DFT results

PBEsol gives an isolated Bi solute atom in FeB-type HfSi a dissolution energy of bismuth of 2.37 eV, a solution energy of Bi at the solubility limit of 2.37 eV and a relaxation volume of the Bi solute of 14.2 Å³.

r2SCAN gives a dilute Bi solute in AlB2-type TaB2 (space group P6/mmm) a dissolution energy of bismuth of 7.43 eV, a solution energy of Bi at the solubility limit of 7.43 eV and a relaxation volume of the Bi solute of 11.6 Å³.

r2SCAN gives an isolated Bi solute atom in Fe-Co-Sn compound Fe2CoSn (space group No. 216) a dissolution energy of bismuth of 1.44 eV, a solution energy of Bi at the solubility limit of 1.44 eV and a relaxation volume of the Bi solute of 4.0 Å³.

r2SCAN gives an isolated Bi solute atom in Ti5Al2C3 MAX phase a dissolution energy of bismuth of -0.84 eV, a solution energy of Bi at the solubility limit of -0.54 eV and a relaxation volume of the Bi solute of 4.4 Å³.

r2SCAN predicts that a dilute Bi solute in Ti2Ge3Si (space group C2221) has a dissolution energy of bismuth of 1.41 eV, a solution energy of Bi at the solubility limit of 1.41 eV and a relaxation volume of the Bi solute of 15.0 Å³.

r2SCAN predicts that an isolated Bi solute atom in cobalt aluminum boride Co21Al2B6 (space group No. 225) has a dissolution energy of bismuth of 1.58 eV, a solution energy of Bi at the solubility limit of 1.58 eV and a relaxation volume of the Bi solute of 8.6 Å³.

r2SCAN predicts that an isolated Bi solute atom in hafnium zirconium nitride Hf3ZrN2 (space group No. 12) has a dissolution energy of bismuth of 2.29 eV, a solution energy of Bi at the solubility limit of 3.24 eV and a relaxation volume of the Bi solute of 6.7 Å³.

r2SCAN gives an isolated Bi solute atom in Ni-Ir compound NiIr3 (space group No. 139) a dissolution energy of bismuth of 2.28 eV, a solution energy of Bi at the solubility limit of 2.37 eV and a relaxation volume of the Bi solute of 8.6 Å³.

r2SCAN predicts that a dilute Bi solute in Zr5C4 (space group R-3m) has a dissolution energy of bismuth of 3.09 eV, a solution energy of Bi at the solubility limit of 4.10 eV and a relaxation volume of the Bi solute of 20.6 Å³.

r2SCAN gives an isolated Bi solute atom in Co-Ir compound CoIr3 (space group No. 139) a dissolution energy of bismuth of 2.55 eV, a solution energy of Bi at the solubility limit of 2.63 eV and a relaxation volume of the Bi solute of 7.2 Å³.

r2SCAN gives a dilute Bi solute in Zr8N5 (space group P-4m2) a dissolution energy of bismuth of 3.10 eV, a solution energy of Bi at the solubility limit of 3.89 eV and a relaxation volume of the Bi solute of 7.2 Å³.

r2SCAN predicts that a dilute Bi solute in beta-ZrSi (space group Cmcm) has a dissolution energy of bismuth of 1.89 eV, a solution energy of Bi at the solubility limit of 2.15 eV and a relaxation volume of the Bi solute of 14.2 Å³.

r2SCAN gives a dilute Bi solute in Ti4AgC3 (space group P63/mmc) a dissolution energy of bismuth of -1.08 eV, a solution energy of Bi at the solubility limit of -0.80 eV and a relaxation volume of the Bi solute of 5.1 Å³.

r2SCAN predicts that an isolated Bi solute atom in hafnium tantalum nitride HfTa2N (space group No. 129) has a dissolution energy of bismuth of 1.58 eV, a solution energy of Bi at the solubility limit of 1.58 eV and a relaxation volume of the Bi solute of 4.6 Å³.